DFT results

DFT (r2SCAN) run on Ca3C6P2 (P-3m1) finished: ΔEf = -0.54 eV per atom
Boltzmann equation in PET-OMat, on a structure that the potential relaxed and DFT didn't run on CuVO2 (R-3m), temperature: 300 finished: proportion of lattice thermal conductivity due to interband phonon tunnelling at 300 K (Boltzmann transport, machine-learned interatomic potential) = 1.15 %, 4ph share of the total scattering rate of heat-carrying phonons at 300 K (phonon BTE with an ML potential) = 17.1 %, Λ50 at 300 K (phonon BTE, MLIP) = 17.5 nm, phonon thermal conductivity along a at 300 K from the BTE with MLIP force constants = 13.13 W m-1 K-1, lattice thermal conductivity along the b axis at 300 K from the Boltzmann transport equation with a machine-learning potential = 13.13 W m-1 K-1, MLIP-based BTE lattice thermal conductivity along c at 300 K = 23.08 W m-1 K-1
DFT (PBEsol) run on CaMo2C3 (P63/mmc) finished: density ρ = 6.51 g/cc, E_compound − E_competing phases = 333 meV per atom, total density of states (TDOS) at EF = 0.65 per eV per atom
PBEsol, with the gap widened to HSE06's run on Cd3BeTe4 (I-42m), carriers: electrons finished: electronic part of the relative permittivity after widening the bandgap to that of HSE06 = 7.5, ε_static (Eg widened to the HSE06 value) = 10.8
DFT (r2SCAN) run on Ru3OsGa4Al4 (P4mm) finished: incompressibility = 189 GPa
DFT (r2SCAN) run on Ni₂FeS₃ (nickel iron sulfide) (#59) finished: incompressibility = 29 GPa
AMSET without the carriers' screening of phonons (r²SCAN's bands fitted to HSE06's, with spin-orbit coupling) run on silicon ditelluride (#43), temperature: 900, bands: hse06, carriers: electrons, doping: 19 finished: S (AMSET, ne = 10¹⁹ cm⁻³, T = 900 K) = -474 μV/K, n-type PF_max at 900 K calculated with AMSET = 9.0 μW/(cm K²), (S²σ)_max along the best-performing axis (n-type, T = 900 K, AMSET) = 15.2 μW/(cm K²), thermoelectric power factor (PF) anisotropy ratio, best/worst axis, with electron doping optimised for the best axis (AMSET, T = 900 K) = 3.3, maximum n-type thermoelectric figure of merit at 900 K for an assumed κL = 0.65
DFT (r2SCAN) run on NiHf₂S₄ (nickel hafnium sulfide) (#12) finished: mean atomic volume = 18.0 Å³ per atom